Simulation summary

* BaSrCaRuO6 in F-43m, no. 216: LDA (VWN) (remark: not the ground state) near-Fermi-level density of states (DOS, window half-width ≈ 0.4 eV) 0.503 states/eV per atom, spin polarization P close to the Fermi level 26.33 %, largest atomic spin magnetic moment 0.749 μB
* TaNi5(100) in C2/m, no. 12, film thickness 7.6 Å: r²SCAN surface energy σ 2.62 J m-2